{"formula": "GaAgMg2Ba", "sg": "#107", "case": "neutral Ba monovacancy (V(Ba)), 25-atom host supercell, chemical potentials taken from the elemental phases", "xc": "LDA", "remark": "doubtful: it includes the strain energy of another functional's geometry", "formation energy [eV]": 3.03}
{"formula": "Al3NP2", "sg": "#115", "case": "neutral antisite N on the P sublattice (N(P)) (site 1 of 3), 48-atom host supercell, chemical potentials taken from the elemental phases", "xc": "r2SCAN", "formation energy [eV]": -0.98}